fcc Rh(111) with 8.0 F atoms per nm², deposited at random and annealed, mean of 2 samples, 100 Å² surface cell | PBEsol + Boltzmann transport (remark: the same calculation in r2SCAN missed its lab check) | diffuse scattering fraction 1 - p (0 for specular scattering): 0.922 | resistivity increase due to surface scattering times film thickness, per surface, for thick films: 4.82 μΩ cm nm
D513 Cu2Al3(11-20) under a thin melt-quenched SiO2 layer, layer of 38 atoms per nm², mean of 2 samples, 142 Å² surface cell | LAK + Boltzmann transport (remark: the same calculation in r2SCAN missed its lab check on pure metals; a learned potential made the layer; a wider cell would probably scatter more) | diffuse scattering fraction 1 - p (0 for specular scattering): 0.829 | one surface's contribution to (ρ − ρ0)d in a thick film, averaged over all current directions: 23.59 μΩ cm nm | dρ/d(1/t) per surface in the thick-film limit, J ∥ [0001]: 29.00 μΩ cm nm | dρ/d(1/t) per surface in the thick-film limit, J ∥ [1-100]: 18.11 μΩ cm nm
Ir-terminated MnP-type IrSi(101) with a flat, clean surface, cut with its top layer 0.21 Å above the next (Si) layer, primitive surface cell | LAK + Boltzmann transport (remark: the same calculation in r2SCAN missed its lab check on pure metals) | diffuse scattering fraction 1 - p (0 for specular scattering): 0.598 | one surface's contribution to (ρ − ρ0)d in a thick film, averaged over all current directions: 20.70 μΩ cm nm | dρ/d(1/t) per surface in the thick-film limit, J ∥ [010]: 0.65 μΩ cm nm | dρ/d(1/t) per surface in the thick-film limit, J ∥ [10-1]: 40.81 μΩ cm nm | diffuse scattering fraction 1 - p before relaxation (0 for specular scattering): 0.613 | (ρ_film − ρ0)·t/2 for a thick film with two identical, totally diffuse surfaces: 34.61 μΩ cm nm
OsAl(110) (CsCl prototype) with randomly placed, subsequently annealed O atoms at an areal density of 15.7 per nm², mean of 2 samples, 102 Å² surface cell | PBEsol with spin–orbit coupling + Boltzmann transport (remark: the same calculation in r2SCAN missed its lab check on pure metals; the bare face reconstructs in this cell) | diffuse scattering fraction 1 - p (0 for specular scattering): 0.685 | one surface's contribution to (ρ − ρ0)d in a thick film, averaged over all current directions: 7.97 μΩ cm nm | dρ/d(1/t) per surface in the thick-film limit, J ∥ [001]: 6.02 μΩ cm nm | dρ/d(1/t) per surface in the thick-film limit, J ∥ [1-10]: 9.90 μΩ cm nm
Al-terminated D022 Al3Ti(001) with a flat, clean surface, primitive surface cell | LAK + Boltzmann transport (remark: the same calculation in r2SCAN missed its lab check on pure metals) | diffuse scattering fraction 1 - p (0 for specular scattering): 0.228 | resistivity increase due to surface scattering times film thickness, per surface, for thick films: 5.46 μΩ cm nm | diffuse scattering fraction 1 - p before relaxation (0 for specular scattering): 0.236 | (ρ_film − ρ0)·t/2 for a thick film with two identical, totally diffuse surfaces: 23.98 μΩ cm nm
fluorite CoSi2(110) with a flat, clean surface, 120 Å² surface cell | PBEsol + Boltzmann transport (remark: the same calculation in r2SCAN missed its lab check on pure metals; the bare face reconstructs in this cell) | diffuse scattering fraction 1 - p (0 for specular scattering): 0.303 | one surface's contribution to (ρ − ρ0)d in a thick film, averaged over all current directions: 5.13 μΩ cm nm | dρ/d(1/t) per surface in the thick-film limit, J ∥ [1-10]: 1.84 μΩ cm nm | dρ/d(1/t) per surface in the thick-film limit, J ∥ [001]: 8.47 μΩ cm nm | diffuse scattering fraction 1 - p before relaxation (0 for specular scattering): 0.233 | (ρ_film − ρ0)·t/2 for a thick film with two identical, totally diffuse surfaces: 16.96 μΩ cm nm
Pmmn Cu3Al(100) roughened by a half-monolayer strip of its own atoms between two straight steps, steps about 15.4 Å apart, 138 Å² surface cell, with the a axis shorter than b | LAK + Boltzmann transport (remark: the same calculation in r2SCAN missed its lab check on pure metals) | diffuse scattering fraction 1 - p (0 for specular scattering): 0.427 | one surface's contribution to (ρ − ρ0)d in a thick film, averaged over all current directions: 7.54 μΩ cm nm | Δρ∥·t per surface in the large-thickness limit (current parallel to the steps, along [001]): 5.27 μΩ cm nm | Δρ⊥·t per surface in the large-thickness limit (current across the steps, along [010]): 9.82 μΩ cm nm
S/W(100) (bcc) with one S adatom per cell, 161 Å² surface cell | r2SCAN + Boltzmann transport (remark: this method missed its lab check; the bare face reconstructs in this cell) | diffuse scattering fraction 1 - p (0 for specular scattering): 0.607 | resistivity increase due to surface scattering times film thickness, per surface, for thick films: 11.82 μΩ cm nm | σ_diff per defect: 29.1 Å² | increase in ρt over the clean surface, normalized to 1 defect per nm²: 5.65 μΩ cm nm
pristine Si-terminated (110) surface of CrB-type CaSi, cut with its top layer 0.57 Å above the next (Si) layer, primitive surface cell | PBEsol + Boltzmann transport (remark: the same calculation in r2SCAN missed its lab check on pure metals) | diffuse scattering fraction 1 - p (0 for specular scattering): 0.535 | one surface's contribution to (ρ − ρ0)d in a thick film, averaged over all current directions: 29.07 μΩ cm nm | dρ/d(1/t) per surface in the thick-film limit, J ∥ [001]: 4.09 μΩ cm nm | dρ/d(1/t) per surface in the thick-film limit, J ∥ [1-10]: 54.12 μΩ cm nm | diffuse scattering fraction 1 - p before relaxation (0 for specular scattering): 0.576 | (ρ_film − ρ0)·t/2 for a thick film with two identical, totally diffuse surfaces: 54.31 μΩ cm nm
IrO2/Ir(110) interface with fcc Ir and a thin melt-quenched IrO2 layer, layer of 43 atoms per nm², mean of 2 samples, 125 Å² surface cell | r2SCAN + Boltzmann transport (remark: this method missed its lab check; a learned potential made the layer) | diffuse scattering fraction 1 - p (0 for specular scattering): 0.844 | one surface's contribution to (ρ − ρ0)d in a thick film, averaged over all current directions: 5.89 μΩ cm nm | dρ/d(1/t) per surface in the thick-film limit, J ∥ [1-10]: 4.78 μΩ cm nm | dρ/d(1/t) per surface in the thick-film limit, J ∥ [001]: 7.01 μΩ cm nm
fluorite AuAl2(110) roughened by a half-monolayer strip of its own atoms between two straight steps, steps about 12.0 Å apart, 102 Å² surface cell | PBEsol with spin–orbit coupling + Boltzmann transport (remark: the same calculation in r2SCAN missed its lab check on pure metals; the bare face reconstructs in this cell) | diffuse scattering fraction 1 - p (0 for specular scattering): 0.469 | one surface's contribution to (ρ − ρ0)d in a thick film, averaged over all current directions: 9.35 μΩ cm nm | Δρ∥·t per surface in the large-thickness limit (current parallel to the steps, along [1-10]): 6.86 μΩ cm nm | Δρ⊥·t per surface in the large-thickness limit (current across the steps, along [001]): 11.79 μΩ cm nm
hcp Ru(0001) surface covered by a thin RuO2 layer quenched from the melt, layer of 41 atoms per nm², mean of 2 samples, 101 Å² surface cell | r2SCAN + Boltzmann transport (remark: this method missed its lab check; a learned potential made the layer) | diffuse scattering fraction 1 - p (0 for specular scattering): 0.694 | resistivity increase due to surface scattering times film thickness, per surface, for thick films: 4.96 μΩ cm nm
Cu-terminated θ-CuAl2(001) with a flat, clean surface, primitive surface cell | PBEsol + Boltzmann transport (remark: the same calculation in r2SCAN missed its lab check on pure metals) | diffuse scattering fraction 1 - p (0 for specular scattering): 0.208 | resistivity increase due to surface scattering times film thickness, per surface, for thick films: 3.95 μΩ cm nm | diffuse scattering fraction 1 - p before relaxation (0 for specular scattering): 0.205 | (ρ_film − ρ0)·t/2 for a thick film with two identical, totally diffuse surfaces: 18.98 μΩ cm nm
bcc Mo(111) roughened by a half-monolayer strip of its own atoms between two straight steps, steps about 11.6 Å apart, 103 Å² surface cell | r2SCAN + Boltzmann transport (remark: this method missed its lab check) | diffuse scattering fraction 1 - p (0 for specular scattering): 0.841 | one surface's contribution to (ρ − ρ0)d in a thick film, averaged over all current directions: 9.71 μΩ cm nm | Δρ∥·t per surface in the large-thickness limit (current parallel to the steps, along [10-1]): 9.75 μΩ cm nm | Δρ⊥·t per surface in the large-thickness limit (current across the steps, along [1-21]): 9.67 μΩ cm nm
D022 Al3Nb(112) with a flat, clean surface, primitive surface cell | r2SCAN + Boltzmann transport (remark: this method missed its lab check on pure metals) | diffuse scattering fraction 1 - p (0 for specular scattering): 0.693 | one surface's contribution to (ρ − ρ0)d in a thick film, averaged over all current directions: 110.66 μΩ cm nm | dρ/d(1/t) per surface in the thick-film limit, J ∥ [11-1]: 165.72 μΩ cm nm | dρ/d(1/t) per surface in the thick-film limit, J ∥ [1-10]: 56.00 μΩ cm nm | diffuse scattering fraction 1 - p before relaxation (0 for specular scattering): 0.683 | (ρ_film − ρ0)·t/2 for a thick film with two identical, totally diffuse surfaces: 159.58 μΩ cm nm
Si-terminated MnP-type RhSi(100) with a flat, clean surface, cut with its top layer 1.01 Å above the next (Rh) layer, primitive surface cell | LAK + Boltzmann transport (remark: the same calculation in r2SCAN missed its lab check on pure metals) | diffuse scattering fraction 1 - p (0 for specular scattering): 0.273 | one surface's contribution to (ρ − ρ0)d in a thick film, averaged over all current directions: 6.66 μΩ cm nm | dρ/d(1/t) per surface in the thick-film limit, J ∥ [010]: 3.08 μΩ cm nm | dρ/d(1/t) per surface in the thick-film limit, J ∥ [001]: 10.27 μΩ cm nm | diffuse scattering fraction 1 - p before relaxation (0 for specular scattering): 0.186 | (ρ_film − ρ0)·t/2 for a thick film with two identical, totally diffuse surfaces: 24.41 μΩ cm nm
clean, atomically flat FeB-type HfSi(010) surface, primitive surface cell | LAK + Boltzmann transport (remark: the same calculation in r2SCAN missed its lab check on pure metals) | diffuse scattering fraction 1 - p (0 for specular scattering): 0.349 | one surface's contribution to (ρ − ρ0)d in a thick film, averaged over all current directions: 23.66 μΩ cm nm | dρ/d(1/t) per surface in the thick-film limit, J ∥ [001]: 27.63 μΩ cm nm | dρ/d(1/t) per surface in the thick-film limit, J ∥ [100]: 19.46 μΩ cm nm | diffuse scattering fraction 1 - p before relaxation (0 for specular scattering): 0.361 | (ρ_film − ρ0)·t/2 for a thick film with two identical, totally diffuse surfaces: 67.74 μΩ cm nm
P21/m AuAl(010) with one adsorbed Cl atom per cell, 160 Å² surface cell, cell with β = 92° | r2SCAN + Boltzmann transport (remark: this method missed its lab check on pure metals; a wider cell would probably scatter more) | diffuse scattering fraction 1 - p (0 for specular scattering): 0.288 | one surface's contribution to (ρ − ρ0)d in a thick film, averaged over all current directions: 5.89 μΩ cm nm | dρ/d(1/t) per surface in the thick-film limit, J ∥ [100]: 8.12 μΩ cm nm | added resistivity times thickness per surface of a thick film (current perpendicular to [100]): 3.66 μΩ cm nm | σ_diff per defect: 8.8 Å² | increase in ρt over the clean surface, normalized to 1 defect per nm²: 1.79 μΩ cm nm
fcc Ir(100) with one surface Ir vacancy per cell, 118 Å² surface cell | PBEsol with spin–orbit coupling + Boltzmann transport (remark: the same calculation in r2SCAN missed its lab check) | diffuse scattering fraction 1 - p (0 for specular scattering): 0.539 | resistivity increase due to surface scattering times film thickness, per surface, for thick films: 4.14 μΩ cm nm | σ_diff per defect: 31.9 Å² | increase in ρt over the clean surface, normalized to 1 defect per nm²: 2.45 μΩ cm nm
C54 TiSi2(001) with one adsorbed O atom per cell, 157 Å² surface cell, with a the shortest axis and c the longest | r2SCAN + Boltzmann transport (remark: this method missed its lab check on pure metals; the bare face reconstructs in this cell) | diffuse scattering fraction 1 - p (0 for specular scattering): 0.562 | one surface's contribution to (ρ − ρ0)d in a thick film, averaged over all current directions: 9.24 μΩ cm nm | dρ/d(1/t) per surface in the thick-film limit, J ∥ [100]: 9.20 μΩ cm nm | dρ/d(1/t) per surface in the thick-film limit, J ∥ [010]: 9.28 μΩ cm nm | σ_diff per defect: 47.1 Å² | increase in ρt over the clean surface, normalized to 1 defect per nm²: 7.73 μΩ cm nm
clean, atomically flat Os2Al3-type Ru2Al3(110) surface, primitive surface cell | r2SCAN + Boltzmann transport (remark: this method missed its lab check on pure metals) | diffuse scattering fraction 1 - p (0 for specular scattering): 0.401 | one surface's contribution to (ρ − ρ0)d in a thick film, averaged over all current directions: 20.44 μΩ cm nm | dρ/d(1/t) per surface in the thick-film limit, J ∥ [1-10]: 14.95 μΩ cm nm | dρ/d(1/t) per surface in the thick-film limit, J ∥ [001]: 25.92 μΩ cm nm | diffuse scattering fraction 1 - p before relaxation (0 for specular scattering): 0.409 | (ρ_film − ρ0)·t/2 for a thick film with two identical, totally diffuse surfaces: 50.95 μΩ cm nm
Si adatom on hcp Ru(0001), one per simulation cell, 101 Å² surface cell | PBEsol + Boltzmann transport (remark: the same calculation in r2SCAN missed its lab check) | diffuse scattering fraction 1 - p (0 for specular scattering): 0.370 | resistivity increase due to surface scattering times film thickness, per surface, for thick films: 2.66 μΩ cm nm | σ_diff per defect: 34.0 Å² | increase in ρt over the clean surface, normalized to 1 defect per nm²: 2.44 μΩ cm nm
(111) surface of L1_2 Al3Li with one H adatom per cell, 111 Å² surface cell | LAK + Boltzmann transport (remark: the same calculation in r2SCAN missed its lab check on pure metals) | diffuse scattering fraction 1 - p (0 for specular scattering): 0.685 | resistivity increase due to surface scattering times film thickness, per surface, for thick films: 10.10 μΩ cm nm | σ_diff per defect: 0.1 Å² | increase in ρt over the clean surface, normalized to 1 defect per nm²: 0.02 μΩ cm nm
P21/m AuAl(010) under a thin melt-quenched TiN layer, layer of 44 atoms per nm², mean of 2 samples, 160 Å² surface cell, cell with β = 92° | PBEsol with spin–orbit coupling + Boltzmann transport (remark: the same calculation in r2SCAN missed its lab check on pure metals; a learned potential made the layer; so thin a layer can crystallize, which makes the result depend on the cell; a wider cell would probably scatter more) | diffuse scattering fraction 1 - p (0 for specular scattering): 0.665 | one surface's contribution to (ρ − ρ0)d in a thick film, averaged over all current directions: 13.93 μΩ cm nm | dρ/d(1/t) per surface in the thick-film limit, J ∥ [100]: 17.45 μΩ cm nm | added resistivity times thickness per surface of a thick film (current perpendicular to [100]): 10.41 μΩ cm nm
Pnma Rh2Si(010) under a thin melt-quenched TiN layer, layer of 45 atoms per nm², mean of 2 samples, 80 Å² surface cell | PBEsol + Boltzmann transport (remark: the same calculation in r2SCAN missed its lab check on pure metals; a learned potential made the layer; so thin a layer can crystallize, which makes the result depend on the cell; a wider cell would probably scatter more) | diffuse scattering fraction 1 - p (0 for specular scattering): 0.658 | one surface's contribution to (ρ − ρ0)d in a thick film, averaged over all current directions: 14.95 μΩ cm nm | dρ/d(1/t) per surface in the thick-film limit, J ∥ [100]: 19.94 μΩ cm nm | dρ/d(1/t) per surface in the thick-film limit, J ∥ [001]: 9.97 μΩ cm nm
fcc Cu(111) under a monolayer of hexagonal BN, 89 Å² surface cell | PBEsol + Boltzmann transport (remark: the same calculation in r2SCAN missed its lab check; the layer has no moiré or disorder to scatter from) | diffuse scattering fraction 1 - p (0 for specular scattering): 0.201 | resistivity increase due to surface scattering times film thickness, per surface, for thick films: 2.32 μΩ cm nm
Al-terminated CsCl-type NiAl(100) with 16.0 O atoms per nm², deposited at random and annealed, mean of 2 samples, 131 Å² surface cell | LAK + Boltzmann transport (remark: the same calculation in r2SCAN missed its lab check on pure metals) | diffuse scattering fraction 1 - p (0 for specular scattering): 0.497 | resistivity increase due to surface scattering times film thickness, per surface, for thick films: 5.60 μΩ cm nm
MnP-type NiSi(010) with one surface Ni vacancy per cell, 114 Å² surface cell | LAK + Boltzmann transport (remark: the same calculation in r2SCAN missed its lab check on pure metals) | diffuse scattering fraction 1 - p (0 for specular scattering): 0.601 | one surface's contribution to (ρ − ρ0)d in a thick film, averaged over all current directions: 13.07 μΩ cm nm | dρ/d(1/t) per surface in the thick-film limit, J ∥ [100]: 9.24 μΩ cm nm | dρ/d(1/t) per surface in the thick-film limit, J ∥ [001]: 16.90 μΩ cm nm | σ_diff per defect: 22.9 Å² | increase in ρt over the clean surface, normalized to 1 defect per nm²: 4.99 μΩ cm nm
Al-terminated L12 Al3Sc(211) with a flat, clean surface, primitive surface cell | LAK + Boltzmann transport (remark: the same calculation in r2SCAN missed its lab check on pure metals) | diffuse scattering fraction 1 - p (0 for specular scattering): 0.646 | one surface's contribution to (ρ − ρ0)d in a thick film, averaged over all current directions: 15.44 μΩ cm nm | dρ/d(1/t) per surface in the thick-film limit, J ∥ [01-1]: 12.06 μΩ cm nm | dρ/d(1/t) per surface in the thick-film limit, J ∥ [1-1-1]: 18.84 μΩ cm nm | diffuse scattering fraction 1 - p before relaxation (0 for specular scattering): 0.671 | (ρ_film − ρ0)·t/2 for a thick film with two identical, totally diffuse surfaces: 23.91 μΩ cm nm
Mo-terminated A15 Mo3Si(100) with a flat, clean surface, primitive surface cell | PBEsol + Boltzmann transport (remark: the same calculation in r2SCAN missed its lab check on pure metals) | diffuse scattering fraction 1 - p (0 for specular scattering): 0.111 | one surface's contribution to (ρ − ρ0)d in a thick film, averaged over all current directions: 2.21 μΩ cm nm | Δρ·t per surface in the large-thickness limit (current along the higher-conductivity of two perpendicular in-plane axes): 1.97 μΩ cm nm | per-surface coefficient of the 1/d term in the resistivity of a thick film of thickness d, along the more resistive of two perpendicular in-plane axes: 2.46 μΩ cm nm | diffuse scattering fraction 1 - p before relaxation (0 for specular scattering): 0.117 | (ρ_film − ρ0)·t/2 for a thick film with two identical, totally diffuse surfaces: 19.84 μΩ cm nm
fcc Cu(100) after random deposition of 3.9 O atoms per nm² and a subsequent anneal, mean of 2 samples, 102 Å² surface cell | r2SCAN + Boltzmann transport (remark: this method missed its lab check; the samples are probably one ordered structure) | diffuse scattering fraction 1 - p (0 for specular scattering): 0.684 | resistivity increase due to surface scattering times film thickness, per surface, for thick films: 7.81 μΩ cm nm
D513 Ni2Al3(11-20) with 8.1 O atoms per nm², deposited at random and annealed, mean of 2 samples, 135 Å² surface cell | PBEsol + Boltzmann transport (remark: the same calculation in r2SCAN missed its lab check on pure metals) | diffuse scattering fraction 1 - p (0 for specular scattering): 0.810 | one surface's contribution to (ρ − ρ0)d in a thick film, averaged over all current directions: 22.51 μΩ cm nm | dρ/d(1/t) per surface in the thick-film limit, J ∥ [0001]: 26.03 μΩ cm nm | dρ/d(1/t) per surface in the thick-film limit, J ∥ [1-100]: 18.98 μΩ cm nm